Simulation summary

Q: What does DFT-HSE06 give for SrPtF6 (R-3m)?
A: The calculated energy band gap is 4.79 eV.